Simulation summary

Formula  Symmetry  Theory  Remark  Result
Y$_5$Rh$_2$Ir  Pbam  r²SCAN  -  ε$_2$ at 3 eV excluding the intraband (Drude) term 15; ε$_2$ at 5 eV excluding the intraband (Drude) term 6.4
Cu$_2$Fe$_3$Ti(PO$_4$)$_6$  P1  r²SCAN+U  -  Cu 3d projected DOS at the Fermi level (states/eV per Cu atom) 0.055; Fe 3d projected DOS at the Fermi level (states/eV per Fe atom) 0.091; Ti 3d projected DOS at the Fermi level (states/eV per Ti atom) 0.007; P 3p projected DOS at the Fermi level (states/eV per P atom) 0.002; O 2p projected DOS at the Fermi level (states/eV per O atom) 0.16
C20H16Br2CuN8S2  P-1  r²SCAN+rVV10  -  average copper spin moment with its induced spin polarisation included 1 Bohr magnetons
PuTa$_3$O$_{10}$  Fddd  r²SCAN shifted to the HSE06 gap  -  n$_a$(589 nm) 1.99; refractive index at 589 nm for light polarized along b 2.00; real part of the refractive index for E ∥ c at 589 nm 2.13
Sc$_4$COS$_2$  P2/m  r²SCAN  -  mean atoms-in-molecules (AIM) basin volume for Sc 10.0 Å³; mean atoms-in-molecules (AIM) basin volume for C 17.6 Å³; mean atoms-in-molecules (AIM) basin volume for O 14.2 Å³; mean atoms-in-molecules (AIM) basin volume for S 22.8 Å³
TlRuF$_6$  R$\bar{3}$m  r²SCAN  -  Ru-site μ$_{spin}$ magnitude (incl. SOC) 1.61 Bohr magnetons
LiCa$_2$TcN$_4$  Pmn2$_1$  r²SCAN  -  distance between the nearest technetium and nitrogen atoms 1.77 angstrom; distance between the nearest lithium and nitrogen atoms 1.95 angstrom; distance between the nearest calcium and nitrogen atoms 2.27 angstrom
Cu$_2$O  Pn$\bar{3}$m  r²SCAN  -  occupation n_3d per Cu atom 9.6; centroid of the occupied Cu 3d PDOS (E$_{VBM}$ = 0) -2.20 eV; occupation n_2p per O atom 5.2; centroid of the occupied O 2p PDOS (E$_{VBM}$ = 0) -6.10 eV
Cu$_3$VO$_6$  Cmc2$_1$  r²SCAN shifted to the HSE06 gap  -  n$_a$(589 nm) 2.97; refractive index at 589 nm for light polarized along b 2.31; real part of the refractive index for E ∥ c at 589 nm 2.86
Cl6K2Rh  Fm-3m  r²SCAN+rVV10  -  J$_s$ 0.053 T; spin polarization P at the Fermi energy -100 %
HfNbSi  I4/mmm  r²SCAN  -  heat of formation -0.74 eV/atom
Sr$_2$CrO$_5$  C2/m  r²SCAN  -  electron effective mass m$_n$* (density of states) 15 m_0; effective conduction band density of states (300 K) 1.5e+21 per cm³; energy separation to the next conduction band 0.00 eV; effective mass (holes) 2.9 m_0; DOS effective mass m*$_{DOS}$ (holes) 5.5 m_0; 300 K effective density of valence-band states N$_V$ 3.2e+20 per cm³
Y$_2$Au$_{15}$In$_2$  R$\bar{3}$m  r²SCAN  -  unscreened Drude plasma frequency ħω_p 4.41 eV; lowest principal unscreened plasma frequency 4.21 eV; quasi-static Q$_{LSPR}$ (−ε$_1$/ε$_2$) at 633 nm 0.94; absorptance averaged over the solar spectrum in the opaque limit 30 %; T$_{vis}$ of a 10 nm film 35 %; hyperbolic window width 0.00 eV
WNi$_6$Au  P4/mmm  r²SCAN  -  ρ × λ (worst axis) 53.2 ×10⁻¹⁶ Ω m²
RhGe  P2$_1$/c  r²SCAN  -  ρ × λ (worst axis) 81.7 ×10⁻¹⁶ Ω m²
Na$_2$Be$_2$F$_7$  C2/m  r²SCAN  -  mean Bader charge on sodium atoms 0.92 e; mean Bader charge on beryllium atoms 1.78 e; mean Bader charge on fluorine atoms -0.77 e
LaMnNiC2  I-4m2  r²SCAN  -  heat of formation -0.15 eV/atom
Eu$_3$Pt$_7$B$_2$  R$\bar{3}$m  r²SCAN  -  distance between the nearest platinum and boron atoms 2.17 angstrom; minimum Pt–Pt interatomic distance 2.75 angstrom; distance between the nearest europium and platinum atoms 3.16 angstrom
CaAgSi  Imm2  r²SCAN  metallic, and in good metals electrons carry most of the heat  Pugh's ratio B/G 1.59; longitudinal sound velocity 5.16 km/s; shear sound velocity 3.02 km/s; average sound velocity 3.35 km/s; θ$_D$ 364 K; minimum lattice contribution to the thermal conductivity 0.83 W m⁻¹ K⁻¹
Ag4InAl2  P3m1  r²SCAN  -  ρ × λ (worst axis) 19.3 ×10⁻¹⁶ Ω m²
Ti2Fe3Ir  P63/mmc  r²SCAN  -  intensity reflection coefficient at 450 nm 53 %; intensity reflection coefficient at 550 nm 56 %; intensity reflection coefficient at 633 nm 61 %; intensity reflection coefficient at 650 nm 62 %
Sr2OIF  Cmme  r²SCAN+rVV10  -  mean Bader charge on strontium atoms 1.58 e; mean Bader charge on oxygen atoms -1.47 e; mean Bader charge on iodine atoms -0.82 e; mean Bader charge on fluorine atoms -0.87 e
LaPd$_3$Rh$_4$O$_{12}$  Im$\bar{3}$  r²SCAN  -  mean atomic volume 10.8 Å³ per atom
Rb2NbS3  P-1  r²SCAN+rVV10 shifted to the HSE06 gap  -  static refractive index n(0) 2.10; optical permittivity ε$_{opt}$ 4.40; index of refraction at 589 nm 2.33; static electronic birefringence 0.225; birefringence (λ = 589 nm) 0.385; lowest photon energy with direct absorption coefficient α$_{dir}$ ≥ 1 μm⁻¹ 2.15 eV